Relaxed structures from a DFT study of a neutral Al atom on Si's site in clean Si(001)-2×1, with its top layer of Ge

They can include metastable forms and reference structures, such as a clean host or a free molecule. Learned potentials proposed many of the starting structures, and made any amorphous part.

A slab (AlGe16H32Si207, net moment 1 μB), relaxed in r2SCAN+rVV10 with the first 64 atoms held:
256
Lattice="15.3748 0 0 0 15.3748 0 0 0 32.5" pbc="T T F"
H 1.133 1.922 6
H 2.711 1.922 6
H 4.977 1.922 6
H 6.554 1.922 6
H 8.82 1.922 6
H 10.398 1.922 6
H 12.664 1.922 6
H 14.242 1.922 6
H 1.133 5.766 6
H 2.711 5.766 6
H 4.977 5.766 6
H 6.554 5.766 6
H 8.82 5.766 6
H 10.398 5.766 6
H 12.664 5.766 6
H 14.242 5.766 6
H 1.133 9.609 6
H 2.711 9.609 6
H 4.977 9.609 6
H 6.554 9.609 6
H 8.82 9.609 6
H 10.398 9.609 6
H 12.664 9.609 6
H 14.242 9.609 6
H 1.133 13.453 6
H 2.711 13.453 6
H 4.977 13.453 6
H 6.554 13.453 6
H 8.82 13.453 6
H 10.398 13.453 6
H 12.664 13.453 6
H 14.242 13.453 6
Si 0 1.922 6.968
Si 3.844 1.922 6.968
Si 7.687 1.922 6.968
Si 11.531 1.922 6.968
Si 0 5.766 6.968
Si 3.844 5.766 6.968
Si 7.687 5.766 6.968
Si 11.531 5.766 6.968
Si 0 9.609 6.968
Si 3.844 9.609 6.968
Si 7.687 9.609 6.968
Si 11.531 9.609 6.968
Si 0 13.453 6.968
Si 3.844 13.453 6.968
Si 7.687 13.453 6.968
Si 11.531 13.453 6.968
Si 0 0 8.327
Si 3.844 0 8.327
Si 7.687 0 8.327
Si 11.531 0 8.327
Si 0 3.844 8.327
Si 3.844 3.844 8.327
Si 7.687 3.844 8.327
Si 11.531 3.844 8.327
Si 0 7.687 8.327
Si 3.844 7.687 8.327
Si 7.687 7.687 8.327
Si 11.531 7.687 8.327
Si 0 11.531 8.327
Si 3.844 11.531 8.327
Si 7.687 11.531 8.327
Si 11.531 11.531 8.327
Si 1.922 0 9.682
Si 5.766 0 9.687
Si 9.609 0 9.682
Si 13.453 0.001 9.686
Si 1.922 3.844 9.682
Si 5.766 3.844 9.687
Si 9.609 3.844 9.682
Si 13.453 3.844 9.687
Si 1.922 7.687 9.682
Si 5.766 7.687 9.687
Si 9.609 7.687 9.682
Si 13.453 7.687 9.687
Si 1.922 11.531 9.683
Si 5.766 11.531 9.687
Si 9.609 11.531 9.682
Si 13.453 11.53 9.686
Si 1.922 1.922 11.038
Si 5.766 1.923 11.046
Si 9.609 1.922 11.037
Si 13.452 1.923 11.047
Si 1.922 5.765 11.04
Si 5.766 5.765 11.048
Si 9.609 5.765 11.039
Si 13.453 5.765 11.048
Si 1.922 9.609 11.039
Si 5.766 9.609 11.047
Si 9.609 9.609 11.038
Si 13.453 9.608 11.048
Si 1.922 13.454 11.04
Si 5.766 13.453 11.046
Si 9.609 13.453 11.038
Si 13.453 13.453 11.043
Si 0.005 1.923 12.401
Si 3.839 1.924 12.401
Si 7.693 1.923 12.401
Si 11.525 1.924 12.401
Si 0.005 5.764 12.403
Si 3.839 5.765 12.404
Si 7.693 5.765 12.403
Si 11.525 5.766 12.402
Si 0.006 9.607 12.402
Si 3.839 9.609 12.401
Si 7.693 9.608 12.402
Si 11.525 9.609 12.401
Si 0.001 13.452 12.399
Si 3.841 13.454 12.402
Si 7.693 13.452 12.401
Si 11.528 13.453 12.399
Si 0.001 0 13.757
Si 3.836 0.002 13.759
Si 7.692 0.001 13.759
Si 11.52 0.001 13.757
Si 0.013 3.843 13.763
Si 3.84 3.843 13.763
Si 7.698 3.843 13.762
Si 11.524 3.845 13.763
Si 0.006 7.686 13.763
Si 3.833 7.688 13.762
Si 7.691 7.687 13.763
Si 11.517 7.687 13.762
Si 0.011 11.53 13.758
Si 3.84 11.531 13.759
Si 7.698 11.53 13.76
Si 11.528 11.532 13.758
Si 5.765 0.004 15.104
Si 9.607 0 15.133
Si 13.446 0.006 15.103
Si 1.927 3.843 15.14
Si 5.771 3.843 15.106
Si 9.611 3.845 15.141
Si 13.456 3.844 15.103
Si 1.92 7.685 15.139
Si 5.762 7.686 15.106
Si 9.604 7.687 15.14
Si 13.447 7.686 15.102
Si 1.926 11.531 15.133
Si 5.77 11.529 15.103
Si 9.615 11.535 15.132
Si 13.457 11.526 15.102
Si 1.916 15.372 15.126
Si 13.454 13.454 16.444
Si 1.92 1.912 16.494
Si 5.768 1.924 16.463
Si 9.611 1.918 16.501
Si 13.449 1.928 16.463
Si 1.93 5.764 16.509
Si 5.763 5.764 16.458
Si 9.599 5.766 16.511
Si 13.453 5.765 16.454
Si 1.922 9.611 16.499
Si 5.764 9.608 16.458
Si 9.611 9.616 16.498
Si 13.454 9.605 16.459
Si 1.928 13.454 16.496
Si 5.767 13.454 16.451
Si 9.604 13.455 16.501
Si 3.859 1.911 17.832
Si 7.674 1.924 17.844
Si 11.548 1.927 17.849
Si 15.352 1.924 17.836
Si 11.554 5.765 17.835
Si 15.351 5.765 17.834
Si 3.863 9.601 17.837
Si 7.67 9.615 17.832
Si 11.554 9.604 17.84
Si 15.354 9.605 17.84
Si 3.874 13.454 17.836
Si 7.658 13.457 17.842
Si 11.557 13.458 17.825
Si 15.353 13.455 17.821
Si 3.874 5.76 17.852
Si 7.653 5.766 17.85
Si 7.656 0.002 19.207
Si 3.868 3.821 19.192
Si 7.609 3.841 19.209
Si 15.328 3.847 19.196
Si 11.541 3.857 19.212
Si 3.916 7.689 19.206
Si 7.647 7.703 19.194
Si 11.585 7.679 19.202
Si 15.371 7.68 19.201
Si 3.87 11.53 19.187
Si 7.615 11.533 19.2
Si 11.558 11.538 19.183
Si 15.326 11.539 19.182
Si 3.911 15.371 19.203
Si 11.592 15.37 19.196
Si 15.356 15.369 19.184
Si 9.632 0.005 20.469
Si 1.907 3.851 20.48
Si 9.567 3.867 20.494
Si 1.959 7.661 20.49
Si 9.617 7.676 20.47
Si 1.908 11.527 20.46
Si 9.589 11.552 20.452
Si 1.943 15.367 20.461
Si 5.727 3.806 20.632
Si 13.435 3.834 20.625
Si 5.792 7.708 20.642
Si 13.483 7.685 20.625
Si 13.438 11.552 20.612
Si 13.483 15.367 20.625
Si 5.73 11.542 20.65
Si 5.789 15.37 20.668
Si 1.916 1.914 21.793
Si 9.604 1.929 21.808
Si 1.929 9.604 21.797
Si 9.592 9.613 21.771
Si 1.925 13.447 21.804
Si 9.607 13.457 21.82
Si 1.921 5.75 21.871
Si 9.593 5.799 21.886
Si 5.75 1.917 22.044
Si 13.464 1.91 22.009
Si 13.502 5.758 22.009
Si 5.737 9.62 22.019
Si 13.503 9.627 21.981
Si 5.754 13.449 22.044
Si 13.468 13.455 22.029
Al 5.729 5.749 22.104
Si 11.499 9.632 23.208
Si 3.735 1.844 23.308
Si 11.473 1.79 23.272
Si 0.068 2.028 23.289
Si 7.766 2.001 23.314
Si 0.058 5.601 23.334
Si 11.532 5.801 23.272
Si 3.749 9.496 23.322
Si 0.088 9.73 23.284
Si 7.752 9.705 23.263
Si 0.082 13.308 23.307
Si 7.749 13.277 23.318
Si 3.762 13.608 23.319
Si 11.476 13.622 23.307
Si 7.758 5.496 23.436
Si 3.709 5.929 23.451
Ge 8.473 7.613 24.118
Ge 0.886 7.673 24.14
Ge 2.896 11.556 24.115
Ge 10.57 11.609 24.131
Ge 8.63 15.321 24.114
Ge 0.936 15.362 24.115
Ge 10.627 3.797 24.166
Ge 2.823 3.874 24.178
Ge 10.901 7.734 24.507
Ge 3.309 0.036 24.918
Ge 11.013 0.025 24.91
Ge 0.435 3.792 24.939
Ge 0.516 11.514 24.917
Ge 8.193 11.473 24.924
Ge 8.292 3.725 25.007
Ge 3.217 7.752 24.989

A slab (AlGe16H32Si207, net moment 1 μB), relaxed in r2SCAN+rVV10 with the first 64 atoms held:
256
Lattice="15.3748 0 0 0 15.3748 0 0 0 32.5" pbc="T T F"
H 1.133 1.922 6
H 2.711 1.922 6
H 4.977 1.922 6
H 6.554 1.922 6
H 8.82 1.922 6
H 10.398 1.922 6
H 12.664 1.922 6
H 14.242 1.922 6
H 1.133 5.766 6
H 2.711 5.766 6
H 4.977 5.766 6
H 6.554 5.766 6
H 8.82 5.766 6
H 10.398 5.766 6
H 12.664 5.766 6
H 14.242 5.766 6
H 1.133 9.609 6
H 2.711 9.609 6
H 4.977 9.609 6
H 6.554 9.609 6
H 8.82 9.609 6
H 10.398 9.609 6
H 12.664 9.609 6
H 14.242 9.609 6
H 1.133 13.453 6
H 2.711 13.453 6
H 4.977 13.453 6
H 6.554 13.453 6
H 8.82 13.453 6
H 10.398 13.453 6
H 12.664 13.453 6
H 14.242 13.453 6
Si 0 1.922 6.968
Si 3.844 1.922 6.968
Si 7.687 1.922 6.968
Si 11.531 1.922 6.968
Si 0 5.766 6.968
Si 3.844 5.766 6.968
Si 7.687 5.766 6.968
Si 11.531 5.766 6.968
Si 0 9.609 6.968
Si 3.844 9.609 6.968
Si 7.687 9.609 6.968
Si 11.531 9.609 6.968
Si 0 13.453 6.968
Si 3.844 13.453 6.968
Si 7.687 13.453 6.968
Si 11.531 13.453 6.968
Si 0 0 8.327
Si 3.844 0 8.327
Si 7.687 0 8.327
Si 11.531 0 8.327
Si 0 3.844 8.327
Si 3.844 3.844 8.327
Si 7.687 3.844 8.327
Si 11.531 3.844 8.327
Si 0 7.687 8.327
Si 3.844 7.687 8.327
Si 7.687 7.687 8.327
Si 11.531 7.687 8.327
Si 0 11.531 8.327
Si 3.844 11.531 8.327
Si 7.687 11.531 8.327
Si 11.531 11.531 8.327
Si 1.923 0 9.682
Si 5.766 0 9.687
Si 9.609 0 9.682
Si 13.453 0 9.684
Si 1.922 3.843 9.682
Si 5.765 3.844 9.687
Si 9.609 3.844 9.682
Si 13.453 3.843 9.687
Si 1.922 7.687 9.682
Si 5.766 7.687 9.687
Si 9.609 7.688 9.682
Si 13.453 7.687 9.687
Si 1.922 11.531 9.682
Si 5.766 11.531 9.687
Si 9.609 11.531 9.682
Si 13.453 11.531 9.687
Si 1.922 1.921 11.039
Si 5.765 1.921 11.047
Si 9.608 1.922 11.039
Si 13.453 1.919 11.044
Si 1.922 5.765 11.038
Si 5.766 5.766 11.048
Si 9.609 5.766 11.038
Si 13.453 5.766 11.047
Si 1.922 9.609 11.038
Si 5.766 9.609 11.048
Si 9.609 9.61 11.038
Si 13.453 9.609 11.047
Si 1.923 13.453 11.039
Si 5.766 13.454 11.048
Si 9.608 13.453 11.039
Si 13.453 13.456 11.045
Si 0.004 1.918 12.399
Si 3.839 1.922 12.403
Si 7.691 1.922 12.403
Si 11.527 1.919 12.399
Si 0.006 5.765 12.401
Si 3.838 5.766 12.402
Si 7.693 5.766 12.402
Si 11.525 5.766 12.401
Si 0.006 9.608 12.401
Si 3.839 9.609 12.402
Si 7.693 9.608 12.402
Si 11.526 9.61 12.401
Si 0.005 13.456 12.399
Si 3.839 13.453 12.403
Si 7.692 13.453 12.403
Si 11.527 13.457 12.399
Si 0.006 0 13.763
Si 3.832 0 13.763
Si 7.692 0 13.763
Si 11.517 0 13.763
Si 0.008 3.839 13.755
Si 3.839 3.845 13.761
Si 7.699 3.844 13.761
Si 11.529 3.84 13.755
Si 0.006 7.686 13.761
Si 3.832 7.687 13.762
Si 7.693 7.687 13.762
Si 11.519 7.688 13.76
Si 0.009 11.534 13.755
Si 3.839 11.531 13.761
Si 7.699 11.53 13.761
Si 11.529 11.536 13.755
Si 1.92 0 15.143
Si 5.761 0 15.106
Si 9.602 0 15.144
Si 13.448 -0.001 15.102
Si 1.92 3.838 15.13
Si 5.769 3.849 15.105
Si 9.618 3.838 15.13
Si 13.457 3.844 15.099
Si 1.918 7.687 15.139
Si 5.762 7.687 15.103
Si 9.606 7.687 15.139
Si 13.448 7.687 15.101
Si 1.921 11.535 15.13
Si 5.77 11.525 15.105
Si 9.619 11.536 15.129
Si 13.458 11.53 15.099
Si 1.923 1.924 16.507
Si 5.764 1.926 16.455
Si 9.605 1.924 16.508
Si 13.451 1.923 16.451
Si 1.916 5.755 16.494
Si 5.765 5.769 16.461
Si 9.615 5.755 16.495
Si 13.452 5.764 16.453
Si 1.916 9.619 16.494
Si 5.765 9.605 16.461
Si 9.616 9.62 16.494
Si 13.453 9.609 16.453
Si 5.765 13.449 16.455
Si 9.605 13.45 16.507
Si 1.924 13.451 16.507
Si 13.452 13.45 16.452
Si 3.873 1.927 17.845
Si 7.655 1.929 17.846
Si 11.557 1.922 17.837
Si 15.346 1.926 17.836
Si 3.855 5.772 17.829
Si 7.676 5.77 17.829
Si 11.558 5.767 17.838
Si 15.347 5.767 17.836
Si 3.856 9.601 17.829
Si 7.677 9.605 17.827
Si 11.559 9.604 17.837
Si 15.348 9.606 17.837
Si 3.874 13.448 17.844
Si 7.656 13.444 17.845
Si 11.556 13.448 17.836
Si 15.348 13.448 17.836
Si 3.908 0 19.202
Si 7.656 -0.001 19.196
Si 15.349 0.001 19.186
Si 11.553 3.845 19.197
Si 15.31 3.847 19.197
Si 3.871 3.856 19.202
Si 7.617 3.856 19.207
Si 3.875 7.687 19.181
Si 7.704 7.689 19.176
Si 11.609 7.686 19.205
Si 15.343 7.686 19.202
Si 3.871 11.52 19.2
Si 7.618 11.518 19.205
Si 11.553 11.525 19.196
Si 15.31 11.527 19.197
Si 11.592 15.372 19.19
Si 1.94 0 20.46
Si 1.898 3.849 20.465
Si 9.583 3.846 20.468
Si 1.936 7.686 20.455
Si 9.647 7.684 20.454
Si 1.9 11.526 20.464
Si 9.584 11.521 20.467
Si 9.628 15.371 20.457
Si 13.426 3.844 20.642
Si 13.482 7.686 20.643
Si 13.427 11.527 20.641
Si 13.478 15.373 20.63
Si 5.789 -0.001 20.653
Si 5.737 3.849 20.664
Al 5.799 7.684 20.679
Si 5.738 11.524 20.661
Si 1.919 1.924 21.799
Si 9.611 1.915 21.8
Si 1.93 5.769 21.813
Si 9.604 5.766 21.813
Si 1.933 9.606 21.809
Si 9.604 9.601 21.815
Si 9.611 13.45 21.797
Si 1.918 13.452 21.8
Si 13.452 1.915 22.022
Si 13.455 5.766 22.037
Si 13.455 9.605 22.035
Si 13.451 13.455 22.022
Si 5.763 1.919 22.05
Si 5.767 5.704 22.143
Si 5.767 9.672 22.141
Si 5.763 13.455 22.051
Si 3.754 1.797 23.308
Si 11.46 1.789 23.292
Si 0.068 2.041 23.294
Si 7.771 2.06 23.309
Si 0.075 5.633 23.308
Si 7.782 5.615 23.348
Si 3.756 5.867 23.348
Si 11.459 5.893 23.308
Si 3.757 9.502 23.346
Si 11.46 9.479 23.307
Si 0.079 9.735 23.302
Si 7.779 9.758 23.35
Si 0.068 13.325 23.297
Si 7.773 13.316 23.304
Si 3.753 13.573 23.308
Si 11.459 13.583 23.291
Ge 8.65 0.001 24.106
Ge 10.619 3.837 24.128
Ge 0.932 7.683 24.132
Ge 8.643 7.687 24.146
Ge 10.618 11.535 24.126
Ge 0.936 15.37 24.118
Ge 2.846 3.827 24.156
Ge 2.844 11.545 24.156
Ge 11.024 -0.001 24.913
Ge 0.468 3.826 24.923
Ge 3.302 7.688 24.944
Ge 11.025 7.687 24.922
Ge 0.465 11.537 24.924
Ge 3.311 15.373 24.925
Ge 8.262 3.82 24.955
Ge 8.261 11.556 24.953

A slab (AlGe16H32Si207, net moment 0.7 μB), relaxed in r2SCAN+rVV10 with the first 64 atoms held:
256
Lattice="15.3748 0 0 0 15.3748 0 0 0 32.5" pbc="T T F"
H 1.133 1.922 6
H 2.711 1.922 6
H 4.977 1.922 6
H 6.554 1.922 6
H 8.82 1.922 6
H 10.398 1.922 6
H 12.664 1.922 6
H 14.242 1.922 6
H 1.133 5.766 6
H 2.711 5.766 6
H 4.977 5.766 6
H 6.554 5.766 6
H 8.82 5.766 6
H 10.398 5.766 6
H 12.664 5.766 6
H 14.242 5.766 6
H 1.133 9.609 6
H 2.711 9.609 6
H 4.977 9.609 6
H 6.554 9.609 6
H 8.82 9.609 6
H 10.398 9.609 6
H 12.664 9.609 6
H 14.242 9.609 6
H 1.133 13.453 6
H 2.711 13.453 6
H 4.977 13.453 6
H 6.554 13.453 6
H 8.82 13.453 6
H 10.398 13.453 6
H 12.664 13.453 6
H 14.242 13.453 6
Si 0 1.922 6.968
Si 3.844 1.922 6.968
Si 7.687 1.922 6.968
Si 11.531 1.922 6.968
Si 0 5.766 6.968
Si 3.844 5.766 6.968
Si 7.687 5.766 6.968
Si 11.531 5.766 6.968
Si 0 9.609 6.968
Si 3.844 9.609 6.968
Si 7.687 9.609 6.968
Si 11.531 9.609 6.968
Si 0 13.453 6.968
Si 3.844 13.453 6.968
Si 7.687 13.453 6.968
Si 11.531 13.453 6.968
Si 0 0 8.327
Si 3.844 0 8.327
Si 7.687 0 8.327
Si 11.531 0 8.327
Si 0 3.844 8.327
Si 3.844 3.844 8.327
Si 7.687 3.844 8.327
Si 11.531 3.844 8.327
Si 0 7.687 8.327
Si 3.844 7.687 8.327
Si 7.687 7.687 8.327
Si 11.531 7.687 8.327
Si 0 11.531 8.327
Si 3.844 11.531 8.327
Si 7.687 11.531 8.327
Si 11.531 11.531 8.327
Si 5.766 0 9.688
Si 9.609 0 9.683
Si 1.922 3.844 9.683
Si 5.765 3.844 9.689
Si 9.609 3.844 9.683
Si 13.453 3.843 9.688
Si 1.922 7.687 9.683
Si 5.766 7.686 9.689
Si 9.61 7.687 9.683
Si 13.454 7.687 9.687
Si 1.921 11.533 9.68
Si 5.766 11.53 9.688
Si 9.609 11.531 9.683
Si 13.454 11.534 9.685
Si 1.921 15.373 9.68
Si 13.454 15.372 9.685
Si 1.918 1.919 11.034
Si 5.766 1.921 11.049
Si 9.608 1.922 11.04
Si 13.456 1.918 11.043
Si 1.922 5.765 11.04
Si 9.608 5.765 11.04
Si 13.452 5.765 11.049
Si 1.917 9.612 11.034
Si 5.766 9.609 11.049
Si 9.608 9.609 11.04
Si 13.456 9.613 11.042
Si 1.92 13.453 11.039
Si 5.765 13.453 11.05
Si 9.607 13.453 11.039
Si 13.451 13.453 11.05
Si 5.766 5.765 11.051
Si 0.005 1.92 12.403
Si 3.833 1.916 12.396
Si 7.692 1.926 12.408
Si 11.531 1.916 12.394
Si 0.006 5.764 12.405
Si 3.839 5.765 12.406
Si 7.693 5.765 12.407
Si 11.526 5.765 12.404
Si 0.005 9.609 12.402
Si 3.832 9.615 12.395
Si 7.693 9.604 12.408
Si 11.532 9.616 12.393
Si 0.004 13.452 12.403
Si 3.837 13.453 12.404
Si 7.692 13.452 12.406
Si 11.523 13.453 12.404
Si 11.53 3.833 13.75
Si 11.523 7.699 13.749
Si 0.003 -0.001 13.763
Si 3.828 0 13.762
Si 7.69 0.001 13.764
Si 11.515 0.001 13.762
Si 0.012 3.841 13.762
Si 3.831 3.834 13.754
Si 7.7 3.846 13.771
Si 0.005 7.687 13.763
Si 3.823 7.698 13.752
Si 7.693 7.683 13.771
Si 0.01 11.53 13.762
Si 3.835 11.531 13.762
Si 7.697 11.529 13.763
Si 11.522 11.531 13.762
Si 5.757 0.002 15.104
Si 9.601 0.003 15.144
Si 13.444 -0.001 15.102
Si 1.926 3.842 15.142
Si 5.757 3.845 15.098
Si 9.63 3.846 15.132
Si 13.456 3.843 15.101
Si 1.918 7.684 15.142
Si 5.747 7.686 15.095
Si 9.623 7.685 15.131
Si 13.447 7.685 15.101
Si 1.924 11.529 15.141
Si 5.767 11.528 15.104
Si 9.611 11.527 15.143
Si 13.455 11.53 15.101
Si 1.915 15.373 15.141
Si 5.709 5.768 16.426
Si 1.918 1.92 16.508
Si 5.763 1.925 16.454
Si 9.599 1.928 16.509
Si 13.447 1.922 16.452
Si 1.908 5.763 16.513
Si 9.658 5.767 16.479
Si 13.466 5.764 16.456
Si 1.918 9.607 16.508
Si 5.764 9.605 16.453
Si 9.601 9.603 16.508
Si 13.448 9.607 16.451
Si 1.918 13.451 16.508
Si 5.762 13.453 16.452
Si 9.604 13.452 16.506
Si 13.449 13.452 16.453
Si 3.868 1.92 17.839
Si 11.552 1.921 17.836
Si 15.34 1.92 17.837
Si 3.854 5.763 17.831
Si 11.574 5.764 17.824
Si 15.346 5.761 17.841
Si 3.871 9.603 17.839
Si 11.554 9.605 17.835
Si 15.341 9.606 17.836
Si 15.342 13.449 17.84
Si 3.868 13.451 17.84
Si 7.655 13.451 17.84
Si 11.554 13.452 17.838
Si 7.651 1.905 17.852
Al 7.666 5.762 17.852
Si 7.654 9.626 17.85
Si 3.904 -0.001 19.2
Si 11.591 0 19.195
Si 15.343 -0.001 19.196
Si 3.863 3.841 19.198
Si 7.591 3.783 19.24
Si 11.538 3.844 19.194
Si 15.299 3.838 19.201
Si 3.907 7.683 19.2
Si 11.588 7.683 19.194
Si 15.344 7.686 19.197
Si 7.65 7.752 19.241
Si 3.863 11.527 19.195
Si 7.612 11.542 19.198
Si 11.549 11.527 19.193
Si 15.302 11.525 19.198
Si 7.654 15.362 19.196
Si 1.939 -0.001 20.462
Si 9.626 0.003 20.458
Si 1.891 3.837 20.462
Si 9.567 3.826 20.468
Si 1.942 7.688 20.461
Si 9.631 7.707 20.472
Si 1.892 11.526 20.461
Si 9.579 11.531 20.459
Si 13.41 3.837 20.642
Si 13.471 7.684 20.641
Si 5.729 11.526 20.649
Si 13.417 11.525 20.643
Si 13.472 15.371 20.643
Si 5.721 3.814 20.668
Si 5.782 7.701 20.663
Si 5.784 15.37 20.651
Si 1.915 1.918 21.811
Si 9.614 1.911 21.823
Si 1.913 5.763 21.797
Si 9.595 5.767 21.791
Si 1.916 9.607 21.808
Si 9.615 9.625 21.826
Si 1.911 13.45 21.799
Si 9.603 13.455 21.795
Si 13.442 1.915 22.038
Si 5.756 5.759 22.036
Si 13.441 5.76 22.031
Si 13.447 9.603 22.036
Si 5.752 13.448 22.043
Si 13.442 13.447 22.031
Si 5.74 1.904 22.064
Si 5.741 9.614 22.058
Si 3.748 1.764 23.331
Si 11.457 1.769 23.324
Si 7.753 2.043 23.311
Si 0.065 2.05 23.305
Si 0.067 5.637 23.295
Si 7.756 5.63 23.3
Si 3.754 5.877 23.3
Si 11.439 5.879 23.292
Si 3.751 9.473 23.327
Si 11.465 9.465 23.329
Si 0.068 9.738 23.305
Si 7.753 9.735 23.307
Si 0.064 13.325 23.295
Si 7.76 13.316 23.296
Si 3.747 13.566 23.306
Si 11.442 13.564 23.294
Ge 2.888 3.827 24.118
Ge 10.587 3.825 24.111
Ge 0.926 7.686 24.114
Ge 8.617 7.681 24.112
Ge 2.874 11.521 24.127
Ge 10.597 11.51 24.123
Ge 0.919 15.372 24.12
Ge 8.622 15.367 24.118
Ge 0.508 3.846 24.911
Ge 8.21 3.84 24.916
Ge 3.302 7.667 24.921
Ge 10.995 7.662 24.915
Ge 0.494 11.535 24.917
Ge 8.209 11.53 24.918
Ge 3.289 15.348 24.935
Ge 11.003 15.343 24.925
